1. fluorinated monoclinic HfO2(-111), with 18.3 F per nm², recoil ejection of O from the surface, kick along the outward normal to the O atom, which has 4 O-Hf bonds to the surface and lies 2.94 Å below the highest atom, 1.31 nm² cell at 0 K: r2SCAN molecular dynamics (remark: not checked against measurements; it probably has to squeeze past another atom; from the kinematics of one elastic head-on hit from behind, so not a sputtering threshold) incident He ion energy Ei at which T_max reaches the recoil threshold 29.0 eV, incident Ne ion energy Ei at which T_max reaches the recoil threshold 18.8 eV, incident Ar ion energy Ei at which T_max reaches the recoil threshold 22.7 eV, incident Kr ion energy Ei at which T_max reaches the recoil threshold 34.5 eV, incident Xe ion energy Ei at which T_max reaches the recoil threshold 47.9 eV, threshold incident electron energy Eth for knock-on ejection 121 keV
2. free sheet of graphene, recoil ejection of C from the surface, kick 25° from the outward normal at a random open azimuth to the C atom, which has 3 C-C bonds to the surface and is outermost, 3.91 nm² cell at 0 K: r2SCAN molecular dynamics (remark: this method missed its lab check on differences between elements' cohesive energies; from the kinematics of one elastic head-on hit from behind, so not a sputtering threshold) incident He ion energy Ei at which T_max reaches the recoil threshold 28.0 eV, incident Ne ion energy Ei at which T_max reaches the recoil threshold 22.4 eV, incident Ar ion energy Ei at which T_max reaches the recoil threshold 29.5 eV, incident Kr ion energy Ei at which T_max reaches the recoil threshold 47.9 eV, incident Xe ion energy Ei at which T_max reaches the recoil threshold 68.3 eV, threshold incident electron energy Eth for knock-on ejection 104 keV
3. AlN(0001) with 0.75 ML F (three per four top-layer Al atoms), recoil ejection of F from the surface, F sitting 0.49 Å below the top atom, 2-fold coordinated to substrate Al, kicked straight out along the normal, lateral cell area 1.00 nm², 0 K: r2SCAN molecular dynamics (remark: not checked against measurements; the fragment may still share charge with the slab where its flight was stopped; from the kinematics of one elastic head-on hit from behind, so not a sputtering threshold) incident He ion energy Ei at which T_max reaches the recoil threshold 13.7 eV, incident Ne ion energy Ei at which T_max reaches the recoil threshold 7.87 eV, incident Ar ion energy Ei at which T_max reaches the recoil threshold 9.00 eV, incident Kr ion energy Ei at which T_max reaches the recoil threshold 13.0 eV, incident Xe ion energy Ei at which T_max reaches the recoil threshold 17.8 eV, threshold incident electron energy Eth for knock-on ejection 64.0 keV
4. H-terminated Si(100)-(2×1) (initially one H per dimer atom) with 5.1 H atoms per nm² replaced by I, recoil ejection of I from the surface, PKA: outermost I with 1 I–Si bond to the surface, direction: outward normal, cell: 1.18 nm², temperature: 0 K: r2SCAN molecular dynamics (remark: this method missed its lab check on differences between elements' cohesive energies; from the kinematics of one elastic head-on hit from behind, so not a sputtering threshold) incident He ion energy Ei at which T_max reaches the recoil threshold 33.7 eV, incident Ne ion energy Ei at which T_max reaches the recoil threshold 8.45 eV, incident Ar ion energy Ei at which T_max reaches the recoil threshold 5.49 eV, incident Kr ion energy Ei at which T_max reaches the recoil threshold 4.18 eV, incident Xe ion energy Ei at which T_max reaches the recoil threshold 4.00 eV, threshold incident electron energy Eth for knock-on ejection 194 keV
5. (100) surface of molybdenum, initially bare, with 15.2 fluorine atoms added per square nanometer, recoil ejection of F from the surface, 0.79 nm² slab at 0 K, outermost F launched along the outward normal, 2 bonds to substrate Mo: r2SCAN molecular dynamics (remark: this method missed its lab check on differences between elements' cohesive energies; from the kinematics of one elastic head-on hit from behind, so not a sputtering threshold) incident He ion energy Ei at which T_max reaches the recoil threshold 8.38 eV, incident Ne ion energy Ei at which T_max reaches the recoil threshold 4.82 eV, incident Ar ion energy Ei at which T_max reaches the recoil threshold 5.51 eV, incident Kr ion energy Ei at which T_max reaches the recoil threshold 7.99 eV, incident Xe ion energy Ei at which T_max reaches the recoil threshold 10.9 eV, threshold incident electron energy Eth for knock-on ejection 40.1 keV
6. rearranged form of amorphous Al2O3 with OH, recoil ejection of Al from the surface, kick along the outward normal to the Al atom, which has 4 Al-O bonds to the surface and lies 3.04 Å below the highest atom, 1.11 nm² cell at 0 K: r2SCAN molecular dynamics (remark: not checked against measurements; it probably comes clear as an ion, and the cost of making it neutral is counted; a learned potential made the glass; from the kinematics of one elastic head-on hit from behind, so not a sputtering threshold) incident He ion energy Ei at which T_max reaches the recoil threshold 45.0 eV, incident Ne ion energy Ei at which T_max reaches the recoil threshold 20.7 eV, incident Ar ion energy Ei at which T_max reaches the recoil threshold 21.0 eV, incident Kr ion energy Ei at which T_max reaches the recoil threshold 27.5 eV, incident Xe ion energy Ei at which T_max reaches the recoil threshold 35.8 eV, threshold incident electron energy Eth for knock-on ejection 207 keV
7. β-Si3N4(0001) functionalized with 6.0 F/nm² and 6.0 NH/nm², recoil ejection of H from the surface, kick 50° from the outward normal at a random open azimuth to the H atom, which has 1 H-N bond to the surface and lies 0.45 Å below the highest atom, 1.50 nm² cell at 0 K: r2SCAN molecular dynamics (remark: not checked against measurements; from the kinematics of one elastic head-on hit from behind, so not a sputtering threshold) incident He ion energy Ei at which T_max reaches the recoil threshold 11.8 eV, incident Ne ion energy Ei at which T_max reaches the recoil threshold 41.7 eV, incident Ar ion energy Ei at which T_max reaches the recoil threshold 78.7 eV, incident Kr ion energy Ei at which T_max reaches the recoil threshold 161 eV, incident Xe ion energy Ei at which T_max reaches the recoil threshold 250 eV, threshold incident electron energy Eth for knock-on ejection 3.46 keV